Computed values

Os₄CoTa₂ScB₂ (P4/mbm, no. 127); r2SCAN; K0: 286 GPa
Co2NbIn (Fm-3m); r2SCAN; K0: 182 GPa